Calculated properties

[r2SCAN] scandium tungsten nitride ScWN3 (#15): formation energy = -1.1 eV/atom
[HSE06] ordered In0.5Al0.5Te (#140): theoretical band gap = 0.2 eV
[HSE06] Cd2OS (I-42d): theoretical band gap = 1.3 eV
[r2SCAN+rVV10] BaSrCaMoO6 (#216): density-of-states mass of the electrons = 2.46 mₑ, density-of-states mass of the holes = 7.12 mₑ, electrons' least distance to the next band, among the states near their edge = 0.78 eV, electron mass in the lightest direction = 0.95 mₑ, electron mass in the heaviest direction = 0.95 mₑ, distance from the electrons' edge to the other spin's = 0.00 eV